slab model of the orthorhombic Pca21 ZrO$_{2}$ (101) surface (free-standing, 8 cation layers), polar axis [001], adsorbates: F⁻ (positive face) and H⁺ (negative face), 1 each per 37 Å² by r2SCAN+rVV10 (remark: not checked against measurements) => mean metal–ligand bond distance ⟨d⟩ in metal layer 7 numbered from the positive polar face 2.140 angstrom, mean metal–ligand bond distance ⟨d⟩ in metal layer 8 numbered from the positive polar face 2.078 angstrom